Calculated properties

Calculations on hexafluorobutadiene adsorbed on bare In0.5Ga0.5As(110) (molecularly adsorbed at 0.69 per nm²) with RPBE-D3//r2SCAN+rVV10 (remark: the same calculation in r2SCAN+rVV10 missed its lab check; the alloy is an ordered stand-in) yield a binding energy to the surface (negative if bound) of -0.78 eV.
Calculations on InN:Sn (P6_3mc, N_Sn = 4.5×10²⁰ cm⁻³, substitutional on 1.39% of the In sublattice) (periodic charge-neutral doping, pristine r2SCAN lattice constants, SOC not included) with TASK on r2SCAN geometries (remark: the same calculation in HSE06 missed its lab check) yield a Burstein–Moss shift of the undoped host at the same electron concentration in the rigid-band approximation of 1.279 eV, a m*$_{opt}$ (undoped host, rigid bands, same electron concentration) of 0.308 m_e and an unscreened plasma frequency ħω_p (rigid-band model of the undoped host, same electron density) of 1.41 eV.
Calculations on a surface O atom (bonded to H and Si, and to Al of the adsorbate; 0.1 Å above the adsorbate-free surface's top heavy atom) beside intact adsorbed Al(NEt2)3 on α-cristobalite SiO$_{2}$(101) slab with single (Q3) silanols at a coverage of 4.9 nm⁻² (adsorbed at a surface density of 0.61 × 10¹⁴ per cm²) with r2SCAN ΔSCF on r2SCAN+rVV10 geometries (remark: its lab check passed, but had no case like this; at best metastable, as a reacted form is lower) yield an O 1s core-level binding energy (CLBE, from the surface's pre-adsorption vacuum level, aligned to one measured peak) of 539.56 eV, an O 1s binding energy shift relative to the substrate peak of 1.59 eV, an initial-state part of BE(O 1s) − BE(substrate O 1s) of 1.61 eV and a final-state relaxation term in BE(O 1s) − BE(substrate O 1s) of -0.02 eV.
Calculations on a rhodium substitutional on aluminum (Rh$_{Al}$) in α-Al$_{2}$O$_{3}$ (charge +2, spin 1, about C1 symmetry, nucleus: O with 4 Al at 1.85 to 2.02 Å, 3.48 Å from the atom with the most spin, mean of 2 alike) with PBEsol on HSE06 geometries yield a ¹⁷O A$_{iso}$ of -1.74 MHz, an anisotropic part b of the ¹⁷O hyperfine interaction (A∥ = a$_{iso}$ + 2b) of -2.74 MHz, a nuclear quadrupole coupling constant of ¹⁷O of 1.83 MHz and a Voronoi atomic spin population ρ of 0.031 electrons.
With HSE06, we obtain for a magnesium substitutional on gallium paired with an iron substitutional on gallium (Mg$_{Ga}$–Fe$_{Ga}$) in wurtzite GaN [P6$_{3}$mc] (charge 0, spin 2, about Cs symmetry, nucleus: Ga with 4 N at 1.93 to 1.96 Å, 3.2 Å from the atom with the most spin, mean of 2 alike) a C$_{Q}$(⁶⁹Ga) of 10.9 MHz, an asymmetry parameter of the electric-field-gradient (EFG) tensor of 0.60, a Voronoi atomic spin population ρ of 0.017 electrons, a s-projected spin magnetization within the atom's PAW sphere of 0.004 electrons and a p-orbital spin population in the atom's PAW sphere of 0.014 electrons.
With r2SCAN, we obtain for Sc segregant at the coincidence interface between Cu(111) and β-Si$_{3}$N$_{4}$(0001) (most energetically favourable site, 1 impurity atom per 0.50 nm², cell matching 9:1, misorientation 0°, strain on Si$_{3}$N$_{4}$ -0.3%/-0.3%) (remark: an idealized interface, with no sites tried inside the Si3N4) a r$_{min}$(Sc–N) measured from the solute of 2.11 Å, a r$_{min}$(Sc–Cu) measured from the solute of 2.60 Å, a r$_{min}$(Sc–Si) measured from the solute of 2.88 Å, an atoms-in-molecules (AIM) charge of the Sc solute atom of 1.71 e, a Hirshfeld magnetic moment of the scandium solute of 0.00 μB and a volume of the Voronoi polyhedron around the Sc solute of 13.7 Å^3.
With PBEsol on r2SCAN geometries, we obtain for a rhodium substitutional on ruthenium (Rh$_{Ru}$) in Al1 Ru1 [Pm$\bar{3}$m] (chemical potentials bounded by the elemental phases or spontaneous vacancy formation, competing compounds not considered) (remark: not checked against measurements) a dissolution energy of Rh from bulk Rh (Ru-rich) of -1.05 eV and a dissolution energy of Rh from bulk Rh (Al-rich) of -2.30 eV.
With DD-PBE0 on HSE06 geometries, we obtain for interstitial titanium (Ti$_{i}$) in zinc-blende GaAs (charge +1, spin 3/2, about Td symmetry, nucleus: Ti with 4 Ga at 2.63 Å and 6 As at 2.85 Å, part of the defect and with the most spin) (remark: not checked against measurements) a ⁴⁷Ti QCC of 0.00 MHz.
With ωB97X-D3(BJ), we obtain for the transition state of the gas-phase reaction Ru(C2H5)Cp(CO)2 + SiF(OH)(OSiH3)2 → Ru(OSiF(OSiH3)2)Cp(CO)2 + C2H6 (singlet path, step 1 of 2; second reactant: a molecular model of a silanol beside a fluoride; surface modeled: silica) a H–C distance (bond formed in the reaction) of 1.28 Å and a Mayer bond order of the H–C bond formed in the reaction of 0.47.
Calculations on the band of the C-H stretch of CH bonded to two C and Ru (5 modes per cell) at the reacting site after the step N-H* + RuCp2 → N-Ru(C5H5)* + CpH on NH$_{2}$/NH-terminated β-Si$_{3}$N$_{4}$(0001) (6.0 NH$_{2}$ nm⁻², 6.0 NH nm⁻²) (1.5 nm² per periodic cell) with rev-vdW-DF2 (remark: not checked against measurements; the product may have lower forms) yield an IR intensity per cell with the field normal to the surface of 5.4 km/mol.
Calculations on a surface O atom (bonded to 3 Zr, and to Ta of the adsorbate; 0.8 Å below the adsorbate-free surface's top heavy atom) beside the adsorbed product of the step O-H* + TaCl5 → O-TaCl4* + HCl on hydroxylated monoclinic ZrO2(-111), with 4.5 bridging OH per nm² (coverage 0.75 per nm²) with HSE06 ΔSCF on r2SCAN+rVV10 geometries (remark: its lab check passed, but had no case like this; the product may have lower forms) yield an O 1s core-level binding energy (CLBE, from the surface's pre-adsorption vacuum level, aligned to one measured peak) of 535.05 eV and an O 1s binding energy shift relative to the substrate peak of 0.42 eV.
Calculations on the encounter complex in the gas-phase protolytic reaction of Hf(CH$_{3}$O)(NH$_{2}$)$_{3}$ with NH$_{3}$ yielding Hf(NH$_{2}$)$_{4}$ and CH$_{3}$OH (spin-zero state) with ωB97X-D3(BJ) yield a hafnium–oxygen distance for the bond that the reaction cleaves of 1.95 Å, a Mayer bond order of the Hf–O bond broken in the reaction of 0.99, a hydrogen–nitrogen distance for the bond that the reaction cleaves of 1.01 Å, a Mayer bond order of the H–N bond broken in the reaction of 0.98, a Hf–N distance (bond formed in the reaction) of 2.47 Å and a Mayer bond order of the Hf–N bond formed in the reaction of 0.26.